ZrVMo2N4 (space group P2/m) (P2/m order with 22% unlike pairs) was studied in N12 (remark: doubtful: it includes the strain energy of another functional's geometry), where its energy relative to the P2/m ordering with 44% unlike pairs equals 4.285 meV per atom.